| crystal | space group | theory | result |
|---|---|---|---|
| intermetallic Sr2Pd4Zn3In | P-4m2 | r2SCAN | unscreened Drude plasma energy 4.51 eV; minimum principal-axis bare plasma energy ħω_p,min 3.93 eV; lowest bulk plasmon energy 9.86 eV; localised surface plasmon Q factor (−ε1/ε2) for 633 nm light 0.99; solar absorptance αs (opaque) 30 %; daylight transmittance of a 10 nm film 38 % |
| intermetallic NaTi3Bi5 | P6/mmm | r2SCAN+rVV10 | unscreened Drude plasma energy 3.74 eV; minimum principal-axis bare plasma energy ħω_p,min 1.42 eV; lowest bulk plasmon energy 14.68 eV; solar absorptance αs (opaque) 50 %; daylight transmittance of a 10 nm film 32 %; energy width ΔE of the hyperbolic window 0.00 eV |